DFT results

We ran r2SCAN+rVV10 on NaScI3 (P6322) and found that its minimum principal-axis plasma energy ħω_p,min is 0.80 eV and its solar absorptance α_s (flat surface) is 82 %.
We ran r²SCAN on MoI2F6 (Fmmm, orthorhombic) and found that its minimum principal-axis plasma energy ħω_p,min is 0.32 eV, its solar absorptance α_s (flat surface) is 67 %, its localized surface plasmon resonance quality factor −ε_1/ε_2 at 633 nm is 0.00, its R(633 nm) is 34 % and its ΔR between polarizations at 633 nm is 85 points.
We ran GGA-PBEsol on CaCu3Zn2 (P6/mmm) (wavelength: 800, thickness: 10) and found that its minimum principal-axis plasma energy ħω_p,min is 5.92 eV, its ω_p,mid/ω_p,max (principal values) is 0.69, its R(800 nm) is 85 %, its localized surface plasmon resonance quality factor −ε_1/ε_2 at 800 nm is 2.43, its CIELAB lightness is 87 and its a* (redness/greenness) is 4.
We ran GGA-PBEsol on BaPt2B (P4/mbm) (wavelength: 633, thickness: 10) and found that its minimum principal-axis plasma energy ħω_p,min is 2.78 eV, its ω_p,mid/ω_p,max (principal values) is 1, its width of the transparency window above the lowest plasmon is 0.00 eV, its R(633 nm) is 34 %, its localized surface plasmon resonance quality factor −ε_1/ε_2 at 633 nm is 0.00 and its CIELAB lightness is 65.
When V3Si2 (P4/mbm) (wavelength: 633, thickness: 10) is calculated with GGA-PBEsol, the minimum principal-axis plasma energy ħω_p,min is 2.69 eV, the ω_p,mid/ω_p,max (principal values) is 1, the R(633 nm) is 51 %, the localized surface plasmon resonance quality factor −ε_1/ε_2 at 633 nm is 0.00, the CIELAB lightness is 77 and the a* (redness/greenness) is -1.
When Cd2Mg2Ca (P4/mbm, tetragonal) (wavelength: 633, thickness: 10) is calculated with GGA-PBE, the minimum principal-axis plasma energy ħω_p,min is 4.59 eV, the R(633 nm) is 82 %, the localized surface plasmon resonance quality factor −ε_1/ε_2 at 633 nm is 1.93, the CIELAB lightness is 92, the a* (redness/greenness) is -1 and the CIELAB b* is 7.
We ran r²SCAN on pyrite-type SiP2 and found that its minimum principal-axis plasma energy ħω_p,min is 2.80 eV, its solar absorptance α_s (flat surface) is 56 %, its localized surface plasmon resonance quality factor −ε_1/ε_2 at 532 nm is 0.00, its R(532 nm) is 49 %, its luminous transmittance in daylight (10 nm film) is 21 % and its ΔR between polarizations at 532 nm is 0 points.
When PdMgAs (F-43m, cubic) is calculated with r²SCAN, the minimum principal-axis plasma energy ħω_p,min is 5.93 eV, the solar absorptance α_s (flat surface) is 40 %, the localized surface plasmon resonance quality factor −ε_1/ε_2 at 633 nm is 1.47, the R(633 nm) is 62 %, the luminous transmittance in daylight (10 nm film) is 78 % and the ΔR between polarizations at 633 nm is 0 points.
When In2PdY (Cmcm, orthorhombic) (wavelength: 633, thickness: 10) is calculated with GGA-PBEsol, the minimum principal-axis plasma energy ħω_p,min is 3.15 eV, the R(633 nm) is 54 %, the localized surface plasmon resonance quality factor −ε_1/ε_2 at 633 nm is 0.11, the CIELAB lightness is 78, the a* (redness/greenness) is -1 and the CIELAB b* is 2.
When Ba2NaO (Cmme, orthorhombic) is calculated with r2SCAN+rVV10, the minimum principal-axis plasma energy ħω_p,min is 2.11 eV, the solar absorptance α_s (flat surface) is 46 %, the localized surface plasmon resonance quality factor −ε_1/ε_2 at 1550 nm is 1.01, the R(1550 nm) is 73 % and the ΔR between polarizations at 1550 nm is 13 points.
When SrN2 (I4/mmm) is calculated with r²SCAN, the minimum principal-axis plasma energy ħω_p,min is 4.28 eV, the solar absorptance α_s (flat surface) is 14 %, the localized surface plasmon resonance quality factor −ε_1/ε_2 at 633 nm is 8.60, the R(633 nm) is 91 % and the luminous transmittance in daylight (10 nm film) is 86 %.
When Nb2N3 (P-4m2) is calculated with r²SCAN, the minimum principal-axis plasma energy ħω_p,min is 2.14 eV, the solar absorptance α_s (flat surface) is 60 % and the luminous transmittance in daylight (200 nm film) is 0.0 %.
When TaHg3S2 (R3m, rhombohedral) (wavelength: 633, thickness: 10) is calculated with r²SCAN, the minimum principal-axis plasma energy ħω_p,min is 1.83 eV, the R(633 nm) is 38 %, the localized surface plasmon resonance quality factor −ε_1/ε_2 at 633 nm is 0.00, the CIELAB lightness is 70, the a* (redness/greenness) is -2 and the CIELAB b* is -1.
We ran r2SCAN+rVV10 on CaB2C6 (P6/mmm, hexagonal) and found that its minimum principal-axis plasma energy ħω_p,min is 0.78 eV, its solar absorptance α_s (flat surface) is 57 %, its localized surface plasmon resonance quality factor −ε_1/ε_2 at 633 nm is 0.30, its R(633 nm) is 47 % and its ΔR between polarizations at 633 nm is 49 points.
We ran r²SCAN on MgLiGe (F-43m, cubic) and found that its minimum principal-axis plasma energy ħω_p,min is 5.31 eV, its solar absorptance α_s (flat surface) is 40 %, its localized surface plasmon resonance quality factor −ε_1/ε_2 at 250 nm is 0.36, its R(250 nm) is 48 %, its luminous transmittance in daylight (10 nm film) is 84 % and its ΔR between polarizations at 250 nm is 0 points.
We ran r²SCAN on CaTaN2 (R-3m) and found that its minimum principal-axis plasma energy ħω_p,min is 3.94 eV, its solar absorptance α_s (flat surface) is 50 %, its localized surface plasmon resonance quality factor −ε_1/ε_2 at 633 nm is 0.00, its R(633 nm) is 24 %, its luminous transmittance in daylight (10 nm film) is 57 % and its ΔR between polarizations at 633 nm is 14 points.